- CNNb2 (space group No. 166), ε_biax = +1.2% in the (0001) plane: DFT-LDA lattice parameter along the a axis 3.147 Å, c-axis length 30.07 Å, D_calc 8.187 g/cm³, mean nearest-neighbour (NN) spacing 2.197 Å, shortest Nb–neighbor distance in the first coordination shell 2.189 Å, maximum distance from Nb to its first-shell neighbors 2.222 Å
- In4N7Y3 (space group No. 12): r2SCAN meta-GGA average electron effective mass 0.18 m0